Simulation summary

CdPb₂S₃ in Immm; r²SCAN; harmonic average of the effective mass of holes over crystal directions: 0.298 mₑ
Hg₂MgS₅Zn₂ in Imm2; MVS; harmonic average of the effective mass of holes over crystal directions: 0.573 mₑ
Cs₃Pd₂RbSe₃Te in P1; r²SCAN; harmonic average of the effective mass of holes over crystal directions: 1.343 mₑ; highest zone-center phonon frequency of the computed cell: 217.6 cm^-1; mixing energy relative to Cs₃RbPd₂Te₄ and Cs₃RbPd₂Se₄ in the C2 structure: 8.776 meV atom⁻¹
O₃SbY in R3m; vdW-DF-C09; harmonic average of the effective mass of holes over crystal directions: 2.071 mₑ
Al₂STe₂ in I4₁md; r²SCAN (remark: doubtful); harmonic average of the effective mass of holes over crystal directions: 0.376 mₑ
In₃O₇P in R3m; LDA (remark: doubtful); harmonic average of the effective mass of holes over crystal directions: 2.615 mₑ
Sr2MgS3 in P-3m1; LMBJ; harmonic average of the effective mass of holes over crystal directions: 0.689 mₑ
CuLiS₂Se₂SnZn in P1; LDA; harmonic average of the effective mass of holes over crystal directions: 0.344 mₑ
Li₂NaO₃ in R32; PBEsol; harmonic average of the effective mass of holes over crystal directions: 2.274 mₑ; highest zone-center phonon frequency of the computed cell: 794.9 cm^-1
B₂MgSe₄ in I4/m; r²SCAN; harmonic average of the effective mass of holes over crystal directions: 0.549 mₑ; highest zone-center phonon frequency of the computed cell: 712.6 cm^-1
NaGaGeO4 in I-4; r²SCAN; harmonic average of the effective mass of holes over crystal directions: 2.662 mₑ
Cl₂Fr₂K₂O in I4/mmm; optPBE-vdW (remark: doubtful); harmonic average of the effective mass of holes over crystal directions: 1.757 mₑ